Calculations on Al2 As5 Ga2 In3 P2 (Cm) with r2SCAN+D3(BJ)-ATM yield a mean electron effective mass of 0.09 m_e.
With r2SCAN meta-GGA, we obtain for the (100) facet of Pt1 Sr1 Zn1 (P4/nmm) (10.8 Å thick) a mean distance to the nearest neighbour of 2.752 Å, a distance between the film's outermost nuclei of 8.707 Å and a shortest distance between two atoms of 2.518 Å.
With HSE06 hybrid DFT, we obtain for BaLa2ZnS5 (I4/mcm) a calculated widest gap near the Fermi level of 2.293 eV and a calculated gap between filled and empty levels of 2.293 eV.
With GGA-PBEsol, we obtain for a neutral Zn-on-Rh antisite (4-fold site) in SrRh2Zn2 (I4/mmm) (30-atom cell, from the pure elements) a formation energy of -0.4 eV.
With GGA-PBEsol, we obtain for the (110) facet of Au1 Nb2 Ta3 (P4/mmm) (9.4 Å thick) a work function of 4.7 eV.
With GGA-PBEsol, we obtain for the (101) facet of Ga2 Hg1 Po4 (I-42m) (11.0 Å thick) an ionization energy of 4.6 eV.
Calculations on Bi1 O7 Sb1 Te2 (C2) with MACE-MPA-0+D3(BJ) (machine-learned potential) yield a formation energy of -1.4 eV/atom.
With r2SCAN meta-GGA, we obtain for neutral V(Ba) in B1 Ba2 Pt6 Sb1 (R-3m) (periodic cell with 30 atoms) a mean outward shift of the defect site's first shell of neighbours of -0.034 Å and a largest shift of a host atom of 0.403 Å.
With BEEF-vdW, we obtain for Ag1 Zn1 Zr6 (Pm-3) a volume of 21 Å³/atom.
With GGA-PBEsol, we obtain for the (311) facet of Te (Pm-3m) (9.5 Å thick) a surface energy of 0.3 J/m2.
Calculations on In(Ga) in Cu9 Ga2 Sc1 (R-3m) (1 of 8 replaced) with HSE06 hybrid DFT yield a substitution energy of -0.2 eV.
Calculations on Pb substituting for Sn in AgInSnTe4 (I-4) (1 in 5) with r2SCAN meta-GGA yield a lattice constant a of 6.321 Å, a lattice constant c of 12.39 Å, a mean distance from the doped site to its 4 nearest neighbours of 2.894 Å and a change in volume per atom of 0.402 %.
Calculations on a neutral Si-on-Ru antisite in CaRuIrSi2 (I-4m2) (25-atom cell, from the pure elements) with DFT-LDA (remark: doubtful: it includes the strain energy of another functional's geometry) yield a formation energy of 1.7 eV.
With GGA-PBEsol, we obtain for the (11-20) facet of Cl6 Ge1 Sc1 Tl1 (P312) (13.4 Å thick) a surface energy of 0.2 J/m2.
With r2SCAN meta-GGA, we obtain for In(Ge) in clinopyroxene CaZnGe2O6 (C2/c) (1 of 8 replaced) a lattice constant a of 10.29 Å, a lattice constant b of 8.968 Å, a lattice constant c of 5.452 Å, a mean distance from the doped site to its 4 nearest neighbours of 2.036 Å and a change in volume per atom of 1.738 %.
Calculations on the (100) facet of In2 Ir2 La1 (I4/mmm) (8.6 Å thick) with r2SCAN+SOC yield a work function of 4.0 eV.
Calculations on the (11-20) facet of C1 Ti2 V1 (P63/mmc) (7.3 Å thick) with r2SCAN+rVV10 yield a work function of 3.4 eV.
With vdW-DF-cx, we obtain for Fe2 Hf1 O6 Pb1 (Amm2) (remark: not the ground state) a largest spin moment on one atom of 3.961 μB.
Calculations on the (100) facet of S1 Sb1 U1 (P4/nmm) (6.0 Å thick) with DFT-LDA yield a net magnetic moment of 0.7 μB/atom.
Calculations on In(Zn) in Ca3 O1 Zn1 (R-3m) (1 of 7 replaced) with PET-OMat-S (machine-learned potential) yield a substitution energy of -0.9 eV.
With GGA-PBEsol, we obtain for Ni(Ir) (next to 1 Fe and 7 Ga) in Fe1 Ga5 Ir6 (C2/m) (1 of 12 replaced) a density of states within about 0.4 eV of the Fermi level of 0.548 states/eV per atom, a spin polarisation near the Fermi level of -36.03 %, a net spin moment of the cell of 7.324 μB and a largest spin moment on one atom of 3.088 μB.
With WC, we obtain for Nb1 Ta5 W3 (Imm2) (remark: doubtful: it includes the strain energy of another functional's geometry) an energy of mixing from NbW8 and NbTa8 in the I4/mmm structure of -58.91 meV/atom.
Calculations on neutral Y(Pt) (4-fold site) in Cr1 Pt3 Si4 Y2 (P-4m2) (relative to the pure elements, supercell of 30 atoms) with r2SCAN+rVV10 (remark: doubtful: it includes the strain energy of another functional's geometry) yield a formation energy of 3.4 eV.
Calculations on the (010) surface of Y2IrNi (P21/m) (8.1 Å film) with vdW-DF (remark: doubtful: it includes the strain energy of another functional's geometry) yield a surface energy of 1.6 J/m2.
With GGA-PBEsol, we obtain for the (110) facet of Ag3 Ba1 Sb2 (C2/m) (13.2 Å thick) a density of states within about 0.2 eV of the Fermi level of 0.226 states/eV per atom.
Calculations on Co1 Ru1 V6 (Pm-3) with MS-PBEl yield a density of states within about 0.4 eV of the Fermi level of 0.853 states/eV per atom.
With r2SCAN meta-GGA, we obtain for Au1 Bi1 O2 (P21/m) a formation energy of -0.8 eV/atom.
Calculations on Si substituting for Ga in GaAl3N4 (P21) (1 in 4) with HSE06 hybrid DFT (remark: doubtful: it includes the strain energy of another functional's geometry) yield a substitution energy of 1.6 eV.
Calculations on the (10-10) facet of Ru4 Sc1 Zr3 (R-3m) (6.6 Å thick) with HSE06 hybrid DFT yield a density of states within about 0.2 eV of the Fermi level of 0.563 states/eV per atom.
Calculations on B4As3P (P-43m) with GFN1-xTB (tight binding) yield a bulk modulus of 156 GPa.
Calculations on Y3ScAl2N6 (C2/m) with MACE-MPA-0 (machine-learned potential) yield a shear modulus (Hill average) of 89.07 GPa, a Young's modulus (Hill average) of 223.0 GPa, a highest zone-centre vibration of the computed cell of 631.4 cm⁻¹, an energy of mixing from Sc2AlN3 and Y2AlN3 in the C2/m structure of 34.04 meV/atom, a Poisson's ratio (Hill average) of 0.252 and a longitudinal speed of sound in a polycrystal of 7.391 km/s.
With r2SCAN meta-GGA, we obtain for the (001) surface of Ni3Al (Pmmn) (12.8 Å film) a mean distance to the nearest neighbour of 2.423 Å, a distance between the film's outermost nuclei of 11.19 Å and a shortest distance between two atoms of 2.365 Å.